{"formula": "aqueous cleavage of the Si-F bond of Si(OH)3-F by water (helped by F⁻)", "case": "3 added explicit waters, c(etchant) = 1 mol/L, along the associative path", "xc": "ωB97M-V/SMD//B3LYP-D4", "remark": "this method missed its lab check", "electronic energy change from the isolated reactants to the product complex [kJ mol⁻¹]": -54.3}
{"formula": "amorphous oxide of In and Ga in the atomic ratio 2:1", "case": "O atom (of a hydroxyl; neighbours In at 2.03 Å (which has 4 O), In at 2.17 Å (6 O); H at 0.969 Å; 0.97 Å from the defect) at interstitial H (charge +1; as a hydroxyl; nearest metals In at 2.4 Å, In at 2.4 Å, In at 3.0 Å, Ga at 3.1 Å and Ga at 3.1 Å)", "xc": "r2SCAN with half a core hole", "remark": "such values missed their lab check; a learned potential made the glass", "O K-edge NEXAFS onset shift referenced to the same atom without the defect [eV]": 1.52, "ΔE_centroid (O K-edge XAS, relative to the same atom without the defect) [eV]": 1.37}
{"formula": "adsorbate-free Co (0001) facet", "case": "surface Co atom (bonded to 9 Co, and to Cl of the adsorbate; 0.1 Å above the adsorbate-free surface's top heavy atom; one of 6 alike) beside reacted AlMeCl2 (split into CH3Al (on Co) and 2 × Cl (on Co)), adsorbed at a surface density of 1.19 × 10¹⁴ per cm²", "xc": "r2SCAN ΔSCF on r2SCAN+rVV10 geometries", "remark": "its lab check passed, but had no case like this; its calibration, in a metal, may not carry over; other products may be lower; about the mean of a spin-split line", "Co 2p3/2 BE (vs. E_F, one-point calibration to experiment) [eV]": 778.29}
{"formula": "amorphous mixed oxide of indium, gallium and zinc in the atomic proportions 1:3:6", "case": "Ga atom (bonded to 4 O; 3.09 Å from the defect) at interstitial H (charge +1; as a hydroxyl; nearest metals Zn at 2.3 Å, Ga at 2.5 Å, Ga at 2.6 Å, Zn at 2.7 Å and Ga at 3.1 Å)", "xc": "LAK on r2SCAN geometries", "remark": "such values missed their lab check; a learned potential made the glass", "nuclear quadrupole coupling constant C_Q of ⁷¹Ga [MHz]": 15.9}
{"formula": "reaction Co(tmeda)Cl2* → Co(tmeda)Cl* + Cl* on Co/Si-terminated CoSi2(110)", "case": "tmeda: tetramethylethylenediamine", "xc": "r2SCAN+rVV10//rev-vdW-DF2", "remark": "this method puts whole depositions too far uphill", "reaction energy for separately adsorbed reactants and products [eV]": -0.71}
{"formula": "clean monoclinic ZrO2(-111) slab", "case": "O atom (bonded to C; one of 3 alike) of intact adsorbed dicobalt hexacarbonyl tert-butylacetylene, adsorbed at a surface density of 0.75 × 10¹⁴ per cm²", "xc": "r2SCAN ΔSCF on r2SCAN+rVV10 geometries", "remark": "not checked against measurements; at best metastable, as a reacted form is lower", "initial-state part of the O 1s shift (relative to O bonded to C in gaseous CCTBA) [eV]": -0.28}
{"formula": "alpha-alumina", "sg": "R-3c", "case": "La–La complex (La_{Al}–La_{Al}), charge -1, spin 1/2, about C1 symmetry, nucleus: Al with 6 O at 1.81 to 1.99 Å, 3.86 Å from the atom with the most spin", "xc": "r2SCAN on HSE06 geometries", "²⁷Al C_Q [MHz]": -5.20, "integrated spin magnetization in the atom's Voronoi volume [electrons]": 0.009}
{"formula": "fluorine-modified NiSi(010) (initially bare, 28.3 adsorbed F/nm², Pnma indexing with b as the smallest lattice constant)", "case": "periodic surface cell, 1.13 nm² in area", "xc": "RPBE//r2SCAN+rVV10", "remark": "a rebuilt layer, which a real surface needn't reach; the starting surface has a lower form", "surface work function [eV]": 6.12, "work-function difference, modified minus unmodified surface [eV]": 1.57}
{"formula": "AlN(0001) with three OH and one H2O per four outermost Al atoms, one on each", "case": "surface O atom (bonded to H and Al; accepting an H bond from O; level with the adsorbate-free surface's top heavy atom) beside reacted acetic acid (split into C2H3O2 (on Al) and H (on O)), adsorbed at a surface density of 1.00 × 10¹⁴ per cm²", "xc": "PBEsol ΔSCF on r2SCAN+rVV10 geometries", "remark": "its lab check passed, but had no case like this; the slab has an unscreened polarization field; the surface is metastable, as it has a lower form; the slab's own field lowers the top's lines by roughly 0.55 eV against the substrate's; other products may be lower", "O 1s core ionization energy (relative to the vacuum level of the surface with no adsorbate, calibrated using one experimental peak) [eV]": 536.16}
{"formula": "surface formed when 10.2 Br atoms per nm² are added to clean Si(100) with p(2×2) dimer buckling", "case": "recoil ejection of Br from the surface, kick along the outward normal to the Br atom, which has 1 Br-Si bond to the surface and is outermost, 1.18 nm² cell at 0 K, one trajectory after a recoil of 3.014 eV, the departing fragment being the kicked atoms with any ligands that hung on them, less any that have broken away", "xc": "r2SCAN molecular dynamics", "sphere-integrated spin magnetization of the escaping fragment at 375.07 fs [μB]": 0.12}
{"formula": "amorphous Ga-Zn oxide (Ga:Zn = 1:2)", "case": "O atom (bonded to 1 Ga and 3 Zn; 1.85 Å from the defect) at interstitial H (charge +1; as a hydroxyl; nearest metals Ga at 2.4 Å, Zn at 2.5 Å, Zn at 2.5 Å, Zn at 2.7 Å and Zn at 2.7 Å)", "xc": "r2SCAN", "remark": "such values missed their lab check; a learned potential made the glass; includes a lasting rearrangement of the glass; the sign means little, as η is near 1", "nuclear quadrupole coupling constant C_Q of ¹⁷O [MHz]": -3.01, "EFG asymmetry parameter η": 0.99}
{"formula": "CH2 on CO/Rh(111) at a precoverage of 9.9 CO/nm²", "case": "slab area 1.01 × 10⁻¹⁴ cm² per cell", "xc": "rev-vdW-DF2", "sum of net atomic Bader charges over the adsorbate [e]": -0.09, "ΔΦ_ads [eV]": -0.24, "highest-frequency harmonic mode of the adsorbate [cm⁻¹]": 2982}
{"formula": "CH2CH2I on CO/Ru(0001) at a precoverage of 9.8 CO/nm²", "case": "slab area 1.02 × 10⁻¹⁴ cm² per cell", "xc": "r2SCAN+rVV10//rev-vdW-DF2", "remark": "the same calculation in rev-vdW-DF2 missed its lab check on clean surfaces; an adsorbed state may be short-lived", "reaction energy to form it from the gases CH4, HI and H2 [eV]": 1.06}
{"formula": "cubic yttrium oxide", "sg": "Ia-3", "case": "Y-site Zn (Zn_{Y}), charge +2, spin 3/2, on the Y site with 6 O at a mean 2.28 Å, about C3 symmetry, nucleus: O with 4 Y at 2.26 to 2.31 Å, 2.82 Å from the atom with the most spin, mean of 3 alike", "xc": "PBEsol on HSE06 geometries", "remark": "a lower, rearranged state exists; the ground state is unsure", "¹⁷O isotropic hyperfine coupling constant [MHz]": -0.86, "anisotropic ¹⁷O hyperfine coupling constant b (A∥ = a + 2b) [MHz]": -3.13, "C_Q(¹⁷O) [MHz]": -0.75, "integrated spin magnetization in the atom's Voronoi volume [electrons]": 0.062}
{"formula": "amorphous oxide of In and Ga in the atomic ratio 1:1", "case": "O atom (bonded to 3 In and 1 Ga; 2.98 Å from the defect) at interstitial H (charge -1; as H on metal; nearest metals Ga at 1.7 Å, In at 1.8 Å, Ga at 2.7 Å, In at 3.1 Å and Ga at 3.3 Å)", "xc": "r2SCAN", "remark": "not checked against measurements; a learned potential made the glass; usually not the lowest form at this charge; includes a lasting rearrangement of the glass; without the cell's charged background, about 0.2 eV higher per unit of positive charge; with the core hole its sign may differ", "O 1s binding energy shift in the initial-state approximation, relative to the O mean in the pristine film [eV]": -0.21, "initial-state contribution to the O 1s binding energy shift, referenced to the same atom with no defect present [eV]": 0.00}
{"formula": "Re", "sg": "P63/mmc", "case": "Cd migration by the vacancy mechanism, on Re's site, paired with a vacancy of Re", "xc": "r2SCAN", "QTAIM charge of Cd in the ground-state configuration [e]": 0.02, "magnetic moment of Cd in the lowest-energy state [μB]": 0, "ΔV_rel (ground state) [Å^3]": -1.6, "minimum Cd-Re distance in the ground state [angstrom]": 2.75}
{"formula": "Al6Re", "sg": "Cmcm", "case": "Re self-interstitial (Re_{i})", "xc": "r2SCAN", "remark": "not checked against measurements", "effective energy of formation of the defect at 300 °C, stoichiometric crystal [eV]": 2.77}
{"formula": "4H-SiC (P63mc) with Se on 2.78% of the C sites (1.3×10²¹ cm⁻³)", "case": "periodic array of neutral dopants, site beside 4 Si (hexagonal), at the undoped r2SCAN lattice, site symmetry m, no spin-orbit coupling", "xc": "TASK on r2SCAN geometries", "remark": "not checked against measurements; another form is close in energy, and other methods may prefer it", "VBM energy of the doped crystal relative to the pristine VBM, after alignment at the host cores [eV]": -0.002, "VBM spectral weight [%]": 92, "atom-projected weight of Se at the valence band edge E_V [%]": 6.9}
{"formula": "HfO2", "sg": "Pca21", "case": "Zr on Hf's site next to interstitial O, charge -1, spin 1/2, about C1 symmetry, nucleus: Hf with 8 O at 2.02 to 2.88 Å, 2.88 Å from the atom with the most spin", "xc": "HSE06", "remark": "this charge is never the stable one; the electron may be partly the host's own; the isotropic part lacks core polarization", "¹⁷⁷Hf Fermi contact hyperfine interaction [MHz]": -7.46, "dipolar ¹⁷⁷Hf hyperfine coupling constant T (A∥ = a_iso + 2T) [MHz]": -0.32}
{"formula": "Co(CH2CHCH2)(CO)3 adsorbed on Co/Si-terminated CoSi(100) precovered with 2.6 CH2CHCH2 per nm²", "case": "1.56 nm² cell", "xc": "optB88-vdW//rev-vdW-DF2", "remark": "the same calculation in rev-vdW-DF2 missed its lab check on clean surfaces; an adsorbed state may be short-lived", "change in adsorbate binding energy from the clean surface (positive = weakened, negative = strengthened) [eV]": 0.41}
{"formula": "second intermediate in the aqueous cleavage of the Si-O bond of Si(OSiH3)(OH)2-OH (a cluster model of SiO2) by F⁻ with NH4⁺", "case": "3 further explicit waters, etchant at 1 mol/L, its parts already together, associative path; at this point: adduct", "xc": "B3LYP-D4/C-PCM", "d(Si–O) for the bond to the leaving group [angstrom]": 1.889, "Si–F bond distance (new bond) [angstrom]": 1.704, "angle between the newly formed bond and the leaving-group bond [°]": 176}
{"formula": "Bi2O2Se (bismuth oxyselenide)", "sg": "I4/mmm", "case": "mode I cleavage on (101), anti-ThCr2Si2-type structure, cut between atomic planes 1.10 Å apart, with Bi outermost on both sides", "xc": "HSE06 on r2SCAN geometries", "remark": "not checked against measurements", "relaxed W_sep (1×1 cell, total for the two surfaces) [J/m²]": 0.772}
{"formula": "V_O with 2 added F near the m-HfO2(001)/a-SiO2 interface", "case": "0.6 Å from interface 1 on the amorphous SiO2 side", "xc": "HISS", "remark": "one site in one model; shallow levels aren't counted", "stable charge state with the Fermi level at the VBM of monoclinic HfO2 [e]": 2, "stable q for E_F = CBM of monoclinic HfO2 [e]": -2}
{"formula": "Cu2O (cuprous oxide)", "sg": "Pn-3m", "case": "Na–Zn complex (Na_{Cu}–Zn_{Cu}), most stable configuration of each charge state", "xc": "r2SCAN", "remark": "not checked against measurements", "lowest diagonal component of the elastic dipole tensor in its principal axes, for charge state +1 and a Fermi level at the valence band edge (positive if it swells the crystal) [eV]": 6.4, "P_2 (principal elastic dipole components ordered P_1 ≤ P_2 ≤ P_3, positive = expansive), q = +1, E_F = E_VBM [eV]": 7.4, "largest principal value of the elastic dipole tensor in charge state +1 with the Fermi level at the VBM (positive for lattice expansion) [eV]": 8.7}